First-principles data

Crystal & Theory & d(Hf-S) to the leaving ligand in the reactant [angstrom] & Total bond order to the leaving ligand (Wiberg-Mayer analysis) & Inverse compliance constant of the breaking bond [N/m] & net Bader charge on the leaving group in the reactant [e] & Unrelaxed electronic dissociation energy [kJ/mol] \\
\hline
the gas-phase reaction Hf(NMe2)3(SMe) → Hf(NMe2)3 + SMe & PBE0-D3(BJ) & 2.468 & 0.89 & 169 & -0.64 & 404 \\